{"compound": "OH-terminated m-HfO2(-111) (terminal OH: 2.3 nm⁻², bridging OH: 2.3 nm⁻²)", "system": "surface O atom (bonded to Hf, and to Hf of the adsorbate; 0.3 Å above the adsorbate-free surface's top heavy atom) beside the adsorbed product of the step O-H* + O-Hf(NEt2)3* → (O)2Hf(NEt2)2* + HNEt2 (earlier: Hf(NEt2)4 binds at O-H and loses NEt2 as HNEt2), coverage 0.76 per nm²", "method": "PBEsol ΔSCF on r2SCAN+rVV10 geometries", "remark": "its lab check passed, but had no case like this; the product may have lower forms", "O 1s BE (vs. E_vac of the adsorbate-free surface, one-point calibration to experiment) [eV]": 534.21, "O 1s binding energy shift relative to the substrate peak [eV]": -1.13}
{"compound": "α-cristobalite SiO2(101) with 4.9 single silanols per nm²", "system": "surface O atom (bonded to H, and to O of the adsorbate; accepting an H bond from O, donating an H bond to O; 0.1 Å above the adsorbate-free surface's top heavy atom) beside reacted atomic O (turned into HO2 (with OH from the slab, on Si)), coverage 0.61 per nm²", "method": "PBEsol ΔSCF on r2SCAN+rVV10 geometries", "remark": "its lab check passed, but had no case like this; other products may be lower; less sure, as electrons probably drifted into a level that the hole pulls down", "O 1s BE (vs. E_vac of the adsorbate-free surface, one-point calibration to experiment) [eV]": 539.66, "O 1s binding energy shift relative to the substrate peak [eV]": 1.72}
{"compound": "hydroxylated α-Al2O3(0001), with 15.3 bridging OH per nm²", "system": "surface O atom (bonded to 2 Al, and to Ti of the adsorbate; accepting an H bond from O; level with the adsorbate-free surface's top heavy atom) beside the adsorbed product of the step O-H* + O-TiCl3* → (O)2TiCl2* + HCl (earlier: TiCl4 binds at O-H and loses Cl as HCl), coverage 0.73 per nm²", "method": "HSE06 ΔSCF on r2SCAN+rVV10 geometries", "remark": "its lab check passed, but had no case like this; the product may have lower forms", "O 1s BE (vs. E_vac of the adsorbate-free surface, one-point calibration to experiment) [eV]": 534.35, "O 1s binding energy shift relative to the substrate peak [eV]": 0.20}